Ti4CP2N in P-3m1, no. 164
functional: LDA
average DOS within approximately ±0.4 eV of the Fermi level: 0.449 states/eV per atom

InAu4Ca5 in P4/mmm, no. 123, point defect Pt_{Au} (site 2 of 2), substituted fraction x = 1/16
functional: SCAN+rVV10
average DOS within approximately ±0.4 eV of the Fermi level: 0.528 states/eV per atom

bcc vanadium, point defect Pt_{V}, 12.5% Pt doping
functional: r2SCAN
average DOS within approximately ±0.4 eV of the Fermi level: 1.094 states/eV per atom

NiPdCo in P3m1, no. 156, point defect Au_{Pd} (site 1 of 4), 8.33% Au doping
functional: r2SCAN
average DOS within approximately ±0.4 eV of the Fermi level: 1.005 states/eV per atom
spin polarisation near the Fermi level: -66.04 %
total magnetization of the cell: 35.19 μB
largest single-site spin moment (m_max): 2.076 μB

W3GaAl3Ge2 in C2, neutral C interstitial, 27-atom cell
functional: r2SCAN
average DOS within approximately ±0.4 eV of the Fermi level: 0.362 states/eV per atom

SnAu6Pd in P-6m2, no. 187, point defect Al_{Sn}, substituted fraction x = 1/6
functional: PBEsol
average DOS within approximately ±0.4 eV of the Fermi level: 0.336 states/eV per atom

In8Ag4Sr in C2/m, no. 12, point defect H_{i}^×, periodic cell with 26 atoms
functional: PBEsol
average DOS within approximately ±0.4 eV of the Fermi level: 0.316 states/eV per atom

Zn3PtSr2Ge4 in P-4m2, no. 115
functional: PBEsol
average DOS within approximately ±0.4 eV of the Fermi level: 0.345 states/eV per atom